DFT results

[rev-vdW-DF2//r²SCAN+rVV10] amorphous SiO2 with 4.1 OH per nm², reaction OH* + Hthd → thd* + H2O (Hthd = 2,2,6,6-tetramethyl-3,5-heptanedione (enol)), 1.45 nm² cell (remark: r2SCAN+rVV10 missed its lab check on barriers; one patch of a glass that a learned potential made; the slab has a lower form): activation energy from the adsorbed state = 1.21 eV, E_TS relative to the separated reactants = 0.06 eV
[HSE06-D3(BJ)//r²SCAN+rVV10] Si(100)-(2×1) surface with every surface dimer terminated by one Cl per atom, etch step (*Si)2(*SiCl)Si• + IF5(g) → (*Si)2(*SiCl)SiF + IF4(g) (the dangling bond taking F from IF5), in-plane supercell area: 1.18 nm2 (remark: this method missed its lab check on barriers; semilocal DFT tends to lower or remove radicals' barriers): activation barrier relative to the adsorbed state = 0.18 eV, transition state energy with respect to the separated reactants = -0.11 eV